First-principles data

RPBE on rescaled PBEsol geometries gives the open step edge parallel to [1-100] between (0001) terraces of Ti [P6₃/mmc] (non-reconstructed (1 1 -2 11) vicinal with single-height steps separating terraces of width 8.0 Å, per-step average over the alternating pair) (remark: such dipoles came out smaller than the few measured ones) a step dipole moment per repeat unit (positive when it reduces the work function) of 0.745 D.